First-principles data

[r²SCAN+rVV10] a-SiO₂ (4.1 OH/nm²), etch step (*O)2SiF2 + Cl2(g) → (*O)SiClF2 + *OCl (Cl2 breaking the Si-O back bond; once the site has reacted with 1 HF), at the Si that starts bonded to F at 1.57, F at 1.58, O at 1.60 and O at 1.61 Å, whose 1.60 Å bond breaks, 1.45 nm² cell (remark: one patch of a glass that a learned potential made; one site of one small amorphous model; the surface is metastable, as it has a lower form): ΔZPE‡ (relative to the adsorbed state) = -0.03 eV, zero-point correction to the barrier measured from the separated reactants = -0.01 eV, ZPE correction to the reactant adsorption energy = 0.02 eV, ZPE correction to the reaction energy (separated reactants → product) = 0.00 eV
[r²SCAN+rVV10] β-Si₃N₄(0001) (NH₂: 6.0/nm², NH: 6.0/nm²), reaction Si-N-H* + BCl3 → Si-N-BCl2* + HCl (next cycle's ligand exchange; following N-H* + SiCl4 → N-SiCl3* + HCl and then N-SiCl3* + NH3 → N-SiCl2(NH2)* + HCl and then N-SiCl2(NH2)* + NH3 → N-SiCl(NH2)2* + HCl and then N-SiCl(NH2)2* + NH3 → N-Si(NH2)3* + HCl; the grafted Si is bonded to one NH of the surface), 1.50 nm² cell: zero-point correction to the barrier height measured from the adsorbed reactants = -0.04 eV, zero-point vibrational energy (ZPVE) correction to the transition state energy with respect to the isolated reactants = 0.06 eV, zero-point energy correction to the adsorption energy before reaction = 0.10 eV, zero-point vibrational energy (ZPVE) correction to the energy of reaction, from separated reactants to separated products = -0.10 eV